3C-carborundum, calcium hopping between interstitial positions, charge state +2
functional: CCSD(T) embedded in RPA+
remark: The region's orbitals weren't clearly set apart from the rest in both structures, so the two regions may not be alike; this method missed its lab check
energy barrier for migration in three dimensions: 1.35 eV

corundum aluminium oxide, ruthenium hopping between interstitial positions, charge state +1, unpaired electrons: 1
functional: DFT-HSE06
remark: this method missed its lab check
hopping barrier within the (0 0 1) plane: 2.83 eV